1. CuInAsCl (space group R3m): DFT-LDA (remark: doubtful) average band velocity magnitude at E_F 4.615 10⁵ m/s
2. Ga2InB3Sb6 (space group P3m1, #156): rev-vdW-DF2 calculated energy gap 0.00 eV
3. BaSrNBr (space group R3m, #160): PET-MAD-S 1.6 (machine-learned potential) bulk modulus K 43 GPa
4. Cd2ZnTe3 (space group I-4m2, #119), under uniaxial strain of -1% in the [001] direction: bond-order (force field) mean atomic volume 31.6 A^3/atom